Calculations on the recoil ejection of Al from the surface of fluorinated α-Al2O3(0001), with 5.1 terminal F and 5.1 bridging F per nm² (kick along the outward normal to the Al atom, which has 5 Al-O and 1 Al-F bonds to the surface and lies 3.24 Å below the highest atom, 1.37 nm² cell at 0 K) with r2SCAN molecular dynamics (remark: not checked against measurements; it probably comes clear as an ion, and the cost of making it neutral is counted) yield an outward E_kin of Al after escape (estimate for 24.94 eV recoil) of 0.75 eV.